[r²SCAN] rhenium osmium gallium germanide (ReOs2GaGe4) (P-4n2, tetragonal): formation energy from the elements = -0.03 eV/atom
[r²SCAN] MgPd4Au3 intermetallic (I4/mmm, tetragonal): electrical resistivity due to phonon scattering at 300 K in the direction of highest conductivity, calculated with r²SCAN = 4.05 uOhm cm, r2SCAN electrical resistivity anisotropy ratio (max/min) = 1.06, electrical resistivity due to phonon scattering at 77 K, calculated with Ziman's formula and the r2SCAN functional = 0.79 uOhm cm, r2SCAN relative temperature coefficient of the electron-phonon resistivity, d(ln ρ)/dT, at 300 K = 0.350 % per K, Drude relaxation time at 300 K = 34.1 fs, unscreened plasma frequency ω_p from the r²SCAN functional = 5.90 eV
[HSE06] LaTcO5 (Cmcm): calculated bandgap energy = 2.96 eV
[vdW-DF-cx] MgAs2Te2Se2 (R-3m, rhombohedral): mean atomic volume = 24.7 A^3/atom